At the GGA-PBEsol level, Hf3ZrO8 (P-4m2) shows a theoretical E_g (direct) of 4.362 eV. According to GGA-PBEsol, BaPO3 (P21/c) (-1.5% uniaxial strain along [100]) has a theoretical E_g (direct) of 5.205 eV.